DFT results

TPSS run on PbFe2HfO6 [R3] finished: net magnetic moment μ = 0.00 μ_B/atom
PBEsol+D3(BJ) run on hcp Cd [#194], under 6 GPa pressure (remark: without LO-TO splitting) finished: highest phonon wavenumber at q = 0 (without LO–TO splitting) = 143 cm^-1
DFT (PBE) run on MoSeTe, sheet finished: lattice parameter along the a axis = 3.438 angstrom, lattice constant b = 5.938 angstrom, average distance from each atom to its closest neighbor = 2.606 angstrom, out-of-plane distance between the outermost atoms = 3.665 angstrom, distance from molybdenum to the closest atom in its first coordination shell = 2.542 angstrom, d_max from Mo to its first coordination shell = 2.733 angstrom
DFT (PBE) run on Mo2Se2TeS, sheet, +0.75% biaxial strain in its plane finished: vacuum work function = 4.99 eV